Calculated properties

- hcp Hf (space group P6<sub>3</sub>/mmc), Ru as a dilute alloying solute: r2SCAN Hf-site substitutional solution enthalpy of Ru 0.51 eV, E<sub>sol</sub>(Ru_Hf) at the solubility limit 2.24 eV, Ru_Hf defect relaxation volume ΔV<sub>rel</sub> -11.7 Å³